orthorhombic CsNaMnO₃ (Cmcm); r2SCAN meta-GGA; magnetic moment per atom: 0.0 μ_B/atom
orthorhombic MgCo₃O₄ (Amm2); r2SCAN meta-GGA (remark: not the ground state); magnetic moment per atom: 1.1 μ_B/atom
tetragonal TiCo₂Al (P4/mmm), -1.5% axial strain in the [001] direction; DFT (PBEsol); magnetic moment per atom: 0.2 μ_B/atom; vs measured: unstrained TiCo2Al (L2_1, Fm-3m): saturation moment per atom = 0.175 μB
hexagonal InCo₂Sb (P-6m2); vdW-DF-cx; magnetic moment per atom: 0.4 μ_B/atom